First-principles data

Crystal & Space group & Theory & Calculated band gap [eV] \\
\hline
hexagonal tin carbide & P6$_{3}$mc & PBEsol & 0.9 \\